Calculated properties

Compound	Case	Functional	Remark	Formation energy in charge state +1, referenced to the H-passivated site [eV]	Formation energy in charge state 0, referenced to the H-passivated site [eV]	Formation energy in charge state -1, referenced to the H-passivated site [eV]
a Si dangling bond (backed by three O) near the interface of SiO2 on Si(001) (model 4)	3.8 Å into the amorphous SiO2 from interface 1, Fermi level at the VBM of Si, against H2 molecules	HISS	one site in one model; not checked against measurements	0.63	2.07	4.60